First-principles data

With r2SCAN, we obtain for orthorhombic Co3O8V2 a formation enthalpy of -1.95 eV per atom.
With HSEsol, we obtain for As7In32P24Ru (P1) a formation enthalpy of -0.26 eV per atom.